Crystal & Space group & System & Theory & Remark & Substitution energy [eV] \\
\hline
ZrAgAl & P6_3/mmc & Al-site Zn, 1 out of 12 & r2SCAN+SOC & doubtful: it includes the strain energy of another functional's geometry & 0.40 \\
SrHOCl & P63mc & Br substituting for Cl, 1 in 8 & r²SCAN & - & 0.46 \\
chalcopyrite CdGeP2 & - & Ge-site Cu, 1 out of 10 & r²SCAN & - & 2.01 \\
Hf2Zr2C3 & P-1 & C-site O (next to 3 Hf and 3 Zr), 1 out of 12 & MACE-MPA-0 (machine-learned potential) & - & -3.32 \\
NiAs-type AlP & P6_3/mmc & Al-site As, 1 out of 18 & mBEEF & doubtful: it includes the strain energy of another functional's geometry & 1.87 \\
CoNi2CuAl4 & R-3m & Ni-site Ag, 1 out of 8 & r²SCAN & - & 1.97 \\
Zr4NiZn3 & P4/mmm & Zn-site Hg (site 2 of 2), 1 out of 12 & WC & doubtful: it includes the strain energy of another functional's geometry & -0.34 \\
Cu2GaAlTe4 & I-4 & Al-site Sn, 1 out of 4 & PET-OMat-S (machine-learned potential) & - & 1.17 \\
MgCN2 & R-3m & Mg-site Mn, 1 out of 8 & r²SCAN & - & 1.79 \\
trirutile-type MgTa2O6 & - & Ta-site Ge, 1 out of 8 & r²SCAN & - & 7.13 \\
γ'-MoC & P6_3/mmc & Mo-site In (site 1 of 2), 1 out of 16 & GGA-PBEsol & - & 5.53 \\
NbRhCuIn & F-43m & Nb-site vanadium, 1 out of 8 & TM & doubtful: it includes the strain energy of another functional's geometry & 0.56 \\
RuO2 & C2/m & Cl substituting for O (site 1 of 3), 1 in 24 & GGA-PBEsol & - & 2.06 \\
Pd3Ag13 & Amm2 & Ag-site Au (site 4 of 7), 1 out of 26 & HSE06 & doubtful: it includes the strain energy of another functional's geometry & -0.16 \\
Pd6ZnBi & P4/mmm & Bi-site Mg, 1 out of 4 & HSE06 & - & -0.44 \\
full-Heusler Co2FeSi & - & Fe-site In, 1 out of 8 & HSE06 & doubtful: it includes the strain energy of another functional's geometry & 2.71 \\